Calculated properties

CdMnSe₂ [Pmm2, #25]
functional: HSE
remark: not the ground state
cell volume per atom: 27.6 Å3/atom

MoNi₂ [Fd3̄m, #227]
functional: PET-OMat-S (machine-learned potential)
cell volume per atom: 12.2 Å3/atom

Ti₃NbRu [R3m, #160]
functional: HSE
cell volume per atom: 16.1 Å3/atom

Ba₂Al₇Ge [P4̄m2, #115]
functional: OFR2
cell volume per atom: 23.1 Å3/atom

Zr₄V₄SnGe₃ [I4mm, #107]
functional: PET-MAD-S 1.6 (machine-learned potential)
cell volume per atom: 17.7 Å3/atom

Ca4Au [Pm-3m]
functional: r²SCAN
cell volume per atom: 38.8 Å3/atom

Be₃ZnCd₂S₄Se₂ [P1, #1]
functional: PET-OMAD-S (machine-learned potential)
cell volume per atom: 18.8 Å3/atom

Sc2C [P-3m1], -1% biaxial strain in the (0001) plane
functional: WC
cell volume per atom: 17.3 Å3/atom

ordered Rh₃As₀.₅P₁.₅ [Fmm2, #42]
functional: GGA-PBEsol
cell volume per atom: 14.0 Å3/atom

MgPb2Br5Cl [Cm]
functional: GGA-PBEsol
cell volume per atom: 30.3 Å3/atom

AgPd [P3m1, #156]
functional: rev-vdW-DF2
cell volume per atom: 16.2 Å3/atom

HfTiAsP [P6₃mc, #186]
functional: MS2
cell volume per atom: 17.2 Å3/atom

Ge₂Si [Imm2, #44]
functional: GGA-PBEsol
cell volume per atom: 21.7 Å3/atom

Ni₂PdS₄ [Cmmm, #65], external pressure of 3 GPa
functional: optB88-vdW
cell volume per atom: 15.5 Å3/atom

AgCu [P6₃/mmc, #194]
functional: GGA-PBEsol
cell volume per atom: 16.0 Å3/atom

In4SSe [C2/m]
functional: SCAN+rVV10
cell volume per atom: 26.1 Å3/atom